DFT results

- rhombohedral CoMnO3 in R-3: r2SCAN+U fit to orders, Monte Carlo Curie temperature from energy mapping 213 K; vs experimental value: Curie temperature = 391 K
- trigonal Dy2CBr2 in P-3m1: DFT-PBE cell volume per atom 26.5 Å³ per atom
- monoclinic H6Si5O7 in C2: DFT-PBE density 1.34 g/cc, ΔE vs. competing phases 26 meV/atom, E_coh per atom 4.84 eV atom⁻¹
- triclinic TlLa2Cl7 in P1: hybrid DFT (HSE06) ΔEf -2.32 eV atom⁻¹
- Hg2S in Cmcm: hybrid DFT (HSE06) calculated minimum direct energy gap 1.65 eV
- trigonal Sr5Ta4O15 in P-3c1: r2SCANh ΔEf -3.34 eV atom⁻¹
- rhombohedral Sr2ScSbO6 in R-3: DFT (r2SCAN) density 5.58 g/cc, ΔE vs. competing phases -93 meV/atom, E_coh per atom 5.68 eV atom⁻¹; vs experimental value: Sr2ScSbO6 (tetragonal): density = 5.49 g/cm³
- Li2BaTe2 in Pnma: r2SCAN+rVV10 ΔEf -1.53 eV atom⁻¹
- monoclinic TlFeS2 in C2/m: DFT-PBE maximum on-site magnetic moment 2.50 μ_B, magnetization 0.00 T, lowest energy among non-FM spin configurations, referenced to FM -299 meV per magnetic atom; vs experimental value: ordered moment = 1.85 μB (for Fe, moment perpendicular to chain)
- tetragonal NaIrGe3 in I4mm: DFT (r2SCAN) magnetization M 0.00 μB per atom
- Gd2Au2Sn in P42/mnm: DFT (r2SCAN) (remark: the magnetic order is undecided) magnetization M 0.01 μB per atom
- triclinic NiCoF6 in P-1: r2SCAN+U density 4.25 g/cc
- orthorhombic RbAgHfTe3 in Cmcm: hybrid DFT (HSE06) calculated band gap 0.37 eV
- monoclinic Cs5Co2O7 in P2_1/c: r2SCAN+U magnetization M 0.00 μB per atom
- tetragonal LiCoNbO4 in P4_122: r2SCAN+U maximum on-site magnetic moment 2.59 μ_B, magnetization 0.00 T, lowest energy among non-FM spin configurations, referenced to FM -1 meV per magnetic atom
- monoclinic Rb2Fe4O7 in C2/m: r2SCAN+U maximum on-site magnetic moment 3.98 μ_B, magnetization 0.00 T, lowest energy among non-FM spin configurations, referenced to FM -178 meV per magnetic atom
- NdAlO2S in Pmmn: DFT-PBE (remark: 4f moments left out) magnetization M 0.00 μB per atom
- (PH4)(HF2) in P-421m: DFT (r2SCAN) density 1.65 g/cc, ΔE vs. competing phases 35 meV/atom, E_coh per atom 2.95 eV atom⁻¹
- Fr4BaU3O12 in Im-3: DFT (r2SCAN) ΔEf -2.92 eV atom⁻¹
- tetragonal SrSmNiO4 in I4mm: DFT-PBE cell volume per atom 12.6 Å³ per atom
- tetragonal CaCu2S2 in I4_1/amd, compare: structure: DFT (LDA) volume V calculated within the local density approximation (LDA) 18.14 Å³ per atom, LDA-calculated formation enthalpy ΔHf at 0 K -0.924 eV atom⁻¹
- Ti6CoSb in Pm-3: DFT (r2SCAN) ΔEf -0.23 eV atom⁻¹
- hexagonal SrB2O3F2 in P6_3cm: DFT (r2SCAN) cell volume per atom 9.8 Å³ per atom
- tetragonal KH2AsO4 in I4cm: r2SCAN+rVV10 magnetization M 0.00 μB per atom